Calculations on a Ga atom (bonded to 5 O; 3.67 Å from the defect) at an O vacancy (charge 0; the missing O was bonded to 2 Ga; nearest metals Ga at 1.3 Å, Ga at 1.6 Å, Ga at 3.0 Å, Ga at 3.5 Å and Ga at 3.7 Å) in non-crystalline Ga2O3 with r2SCAN meta-GGA (remark: such values missed their lab check; a learned potential made the glass; includes a lasting rearrangement of the glass) yield a ⁷¹Ga NMR quadrupolar coupling parameter C_Q of 18.3 MHz and an EFG asymmetry parameter η of 0.81.
Calculations on a Ga atom (with a share of the trapped electrons; neighbours O at 1.83, 1.88 and 1.88 Å; nearest metal In at 2.74 Å; 6.31 Å from the defect) at interstitial H (charge -1; as a hydroxyl; nearest metals In at 2.7 Å, In at 2.8 Å, In at 2.8 Å, Ga at 2.8 Å and Ga at 2.9 Å) in InGaZnO4 in a low-density amorphous state at 4.75 g/cm³ with r2SCAN meta-GGA (remark: such values missed their lab check; a learned potential made the glass; it may ionize in a larger cell; metals trap two of the electrons, and in HSE06 such forms are almost never as stable as charge +1; includes a lasting rearrangement of the glass) yield a ⁷¹Ga NMR quadrupolar coupling parameter C_Q of -20.9 MHz and an EFG asymmetry parameter η of 0.62.
Calculations on a Ga atom (bonded to 4 O; 3.26 Å from the defect) at an O vacancy holding one H (charge +1; as H on metal; the missing O was bonded to 2 In and 1 Ga; nearest metals Ga at 1.8 Å, In at 2.1 Å, In at 2.2 Å, Ga at 3.1 Å and Ga at 3.2 Å) in a-InGaZnO (In:Ga:Zn = 1:3:2) with LAK on r²SCAN geometries (remark: such values missed their lab check; a learned potential made the glass) yield a ⁷¹Ga NMR quadrupolar coupling parameter C_Q of 20.8 MHz.
Calculations on a Ga atom (bonded to 5 O; 2.92 Å from the defect) at interstitial H (charge +1; as a hydroxyl; nearest metals In at 2.3 Å, Ga at 2.6 Å, In at 2.6 Å, In at 2.7 Å and Ga at 2.9 Å) in a-InGaZnO (In:Ga:Zn = 2:2:1) with r2SCAN meta-GGA (remark: such values missed their lab check; a learned potential made the glass) yield a ⁷¹Ga NMR quadrupolar coupling parameter C_Q of 12.9 MHz and an EFG asymmetry parameter η of 0.38.
Calculations on a Ga atom (bonded to 4 O; 2.00 Å from the defect) at an O vacancy (charge +2; the missing O was bonded to 3 Ga; nearest metals Ga at 2.0 Å, Ga at 2.1 Å, Ga at 2.2 Å, Ga at 2.9 Å and Ga at 3.5 Å) in amorphous In-Ga-Zn oxide (In:Ga:Zn = 1:4:1) with LAK on r²SCAN geometries (remark: such values missed their lab check; a learned potential made the glass; includes a lasting rearrangement of the glass) yield a ⁷¹Ga NMR quadrupolar coupling parameter C_Q of 25.6 MHz.
With LAK on r²SCAN geometries, we obtain for a Ga atom (bonded to 5 O; to 4 O without the defect; 2.78 Å from the defect) at an O vacancy (charge +2; the missing O was bonded to 2 In and 1 Ga; nearest metals In at 2.2 Å, In at 2.4 Å, Ga at 2.8 Å, Ga at 3.1 Å and Ga at 3.4 Å) in amorphous In-Ga mixed oxide with a molar In-to-Ga ratio of 1:1 (remark: such values missed their lab check; a learned potential made the glass; includes a lasting rearrangement of the glass; the sign means little, as η is near 1) a ⁷¹Ga NMR quadrupolar coupling parameter C_Q of -20.5 MHz.
With LAK on r²SCAN geometries, we obtain for a Ga atom (bonded to 4 O; to 5 O without the defect; 2.19 Å from the defect) at an O vacancy holding one H (charge +1; as H on metal; the missing O was bonded to 2 In, 1 Ga and 1 Zn; nearest metals In at 1.8 Å, Zn at 2.2 Å, Ga at 2.2 Å, In at 2.5 Å and Zn at 3.4 Å) in a-InGaZnO (In:Ga:Zn = 1:3:6) (remark: such values missed their lab check; a learned potential made the glass; includes a lasting rearrangement of the glass) a ⁷¹Ga NMR quadrupolar coupling parameter C_Q of 29.8 MHz.
Calculations on a Ga atom (bonded to 4 O at 1.82 to 1.88 Å) (the higher in coupling of 2 such) in a-InGaZnO (In:Ga:Zn = 2:1:2) (non-defective cell, melt-quench realization 1) with r²SCAN with semicore states (remark: such values missed their lab check; a learned potential made the glass) yield a ⁷¹Ga NMR quadrupolar coupling parameter C_Q of -12.5 MHz.